Computed values

Crystal & Symmetry & System & Theory & Result \\
\hline
(001) CdAs$_{2}$ surface & P4$_{1}$2$_{1}$2, tetragonal & 15.4 Å film & HSE & calculated minimum direct energy gap 1.897 eV \\
LaAu5 & P6/mmm & Ba substituting for La, 1 in 6 & HSE & density of electronic states g(E) within roughly 0.4 eV on either side of the Fermi level 0.403 states/eV per atom \\